AMSET without the carriers' screening of phonons (r2SCAN's bands fitted to HSE06's, with spin-orbit coupling) predicts that orthorhombic GeS (Pnma) has a Fröhlich scattering fraction for electrons in the impurity-free crystal at 600 K of 79 %, a best-to-worst-axis S²σ ratio at 600 K from AMSET, at the electron concentration that maximizes the best-axis S²σ of 2.2, an n-type PF_max at 600 K (AMSET, best axis) of 43.4 μW/(cm K²), an electrical conductivity at an electron concentration of 10¹⁹ cm⁻³ and 600 K (AMSET) of 46 S/cm and an electron mobility at n = 10¹⁹ cm⁻³ and 600 K (AMSET) of 29 cm²/(V s).
G₀W₀@r2SCAN gives KHf3Te6 (C2/m, no. 12) (start: r²SCAN) a G_0W_0(r²SCAN) QP spectral weight Z at the Fermi energy of 0.647, a reduction in band dispersion at EF by G₀W₀ corrections to r²SCAN of -10 % and an occupied bandwidth from G₀W₀ on top of r²SCAN of 5.83 eV.
r2SCAN gives Ca4ZnFe3Si8O24 (P2, no. 3) a mass per unit volume of 3.71 g cm⁻³, a formation energy with respect to competing phases of 26 meV per atom and a cohesive energy of 6.05 eV atom⁻¹.
r2SCAN gives Sc7Al3 (Immm, no. 71) a volume per atom of 21.6 Å3/atom.
Monte Carlo on r2SCAN's valleys predicts that Zn2GeSe4 (I-42m, no. 121) (bands: r2scan, direction: fastest, kelvin: 300, field: 100, length: 50) has a peak electron drift velocity of 0.44 10⁷ cm/s, a field strength at which the electron drift velocity rises to 90% of its maximum of 150 kV/cm, a drop in electron drift velocity from its peak to its value at twice the peak field of 8 %, an electron drift velocity at 100 kV/cm of 0.37 10⁷ cm/s, an average electron energy at 100 kV/cm of 0.122 eV and an average electron velocity over the first 50 nm at 100 kV/cm of 0.39 10⁷ cm/s.
HSE06+D3 predicts that Ba2HfS4 (I4/mmm) has a calculated min. direct gap of 1.68 eV, a mass per unit volume of 5.21 g cm⁻³ and a formation energy with respect to competing phases of 17 meV per atom.
r2SCAN predicts that the TaIr8(301) surface (I4/mmm, no. 139) has a work function Φ of 5.32 eV.
r2SCAN gives the Ca3Cu4Si4(121) surface (Immm, no. 71) a work function Φ of 3.69 eV.